Simulation summary

When the rubidium europium chromium oxide RbEuCr₂O₈ (space group C2/m) is calculated with r²SCAN, the V/N is 18.4 Å³ per atom. When the Fe-Ni-Pd compound FeNiPd (space group C2/m) is calculated with r²SCAN, the first-neighbor distance r(Fe–Ni) is 2.48 angstrom and the first-neighbor distance r(Ni–Pd) is 2.56 angstrom. When InSb₂Te₄ (space group Cmcm) is calculated with r²SCAN+rVV10, the per-atom electron population of the occupied Te(5s) states is 1.8, the normalized first moment of the occupied Te 5s projected density of states about EF is -11.15 eV, the per-atom electron population of the occupied Te(5p) states is 4.3 and the normalized first moment of the occupied Te 5p projected density of states about EF is -2.65 eV. When the rubidium gold protactinium telluride RbAuPaTe₃ (space group Cmcm) is calculated with r²SCAN+rVV10, the density-of-states mass of conduction electrons is 9.7 m_e, the effective DOS Nc (T = 300 K) is 7.6e+20 cm⁻³, the energy distance to the next-lowest conduction band with the same spin orientation is 0.00 eV, the hole DOS effective mass is 24 m_e, the effective valence band density of states (300 K) is 2.9e+21 cm⁻³ and the VB1–VB2 splitting in the spin channel of the VBM is 0.00 eV. We ran r²SCAN on the uranium aluminum silicide U₄Al₇Si₅ (space group I4/mmm) and found that its N(EF) is 0.61 per eV per atom. We ran r²SCAN on CeO(SeO₄) (space group C2/c) and found that its second-order elastic constant C11 is 128 GPa, its second-order elastic constant C12 is 11.7 GPa, its second-order elastic constant C13 is 59.7 GPa, its second-order elastic constant C22 is 10.7 GPa, its second-order elastic constant C23 is 8.5 GPa and its second-order elastic constant C33 is 120 GPa. When K4SnSiS6 (space group P1) is calculated with r²SCAN+rVV10, the m*h (5° off [111̄]) is 4.1 m_e, the m*h (17° off [11̄1]) is 10 m_e and the m*h (7° off [11̄1̄]) is 14 m_e. We ran r²SCAN+rVV10 on K₂PdBr₂Cl₂ (space group Cmmm) and found that its principal component of the electric field gradient at the potassium site is 0.51 ×10²¹ V/m², its electric field gradient asymmetry η at the potassium nucleus is 0.55, its K quadrupolar coupling constant CQ (absolute value) is 0.746 MHz, its highest NQR transition frequency for K is 0.392 MHz, its principal component of the electric field gradient at the bromine site is 37.6 ×10²¹ V/m² and its electric field gradient asymmetry η at the bromine nucleus is 0.07. When BaAu2Ga6 (space group P4/mmm) is calculated with r²SCAN, the C_abs/V of a small sphere in water (400–700 nm) is 8.6 μm²/μm³ and the C_abs/V of a small sphere in water (700–1350 nm) is 1.8 μm²/μm³. We ran r²SCAN on the La-Ni-Zn-Sn compound LaNiZnSn₂ (space group P4/nmm) and found that its N(EF) is 0.37 per eV per atom. When PbCu₂SiS₄ (space group P3₂21) is calculated with r²SCAN, the r2SCAN gap without SOC is 1.56 eV. Experimentally, PbCu2SiS4 (α, trigonal) has a band gap of 1.69 eV. When the Mg-Ag-In compound MgAgIn (space group P6̄2m) is calculated with r²SCAN, the B0 is 61 GPa. We ran r²SCAN+rVV10 on AgGaP₂Se₆ (space group Pbca) and found that its electron effective mass m* is 1.40 m_e. We ran r²SCAN+U on the copper magnesium oxide CuMgO₂ (space group I4₁/amd) and found that its maximum spin moment within an atomic sphere is 0.62 μB. We ran r²SCAN on the Nb-Ni-Al compound NbNi₆Al (space group P4/mmm) and found that its second-order elastic constant C11 is 320 GPa, its second-order elastic constant C12 is 160 GPa, its second-order elastic constant C13 is 171 GPa, its second-order elastic constant C33 is 303 GPa, its second-order elastic constant C44 is 146 GPa and its second-order elastic constant C66 is 136 GPa. We ran r²SCAN+rVV10 on the strontium yttrium palladium antimonide Sr₂YPd₃Sb₄ (space group P4̄m2) and found that its reflectivity for light of wavelength 450 nm is 41 %, its reflectivity for light of wavelength 550 nm is 35 %, its reflectivity for light of wavelength 633 nm is 34 % and its reflectivity for light of wavelength 650 nm is 34 %.